DFT results

At the LAK level, NbOF2 [P4/mmm] (remark: doubtful: it includes the strain energy of another functional's geometry) shows a ΔE$_{f}$ of -2.98 eV per atom. At the DFT-HSE06 level, SnCu$_{2}$S$_{3}$ [Immm, orthorhombic] shows a calculated VBM–CBM gap of 0.00 eV. According to r2SCAN+D3(BJ), CTe$_{2}$ [Cmce, orthorhombic] (under 6 GPa) has a mean atomic volume of 23.0 Å^3/atom. According to MACE-MPA-0 (machine-learned potential), Ru2Ag2Co [R3m] has a Hill shear modulus of 62.25 GPa, a modulus of elasticity (Hill average) of 164.2 GPa, a C11 of 319.1 GPa, a C12 of 117.9 GPa, a C13 of 78.62 GPa and a C33 of 212.2 GPa.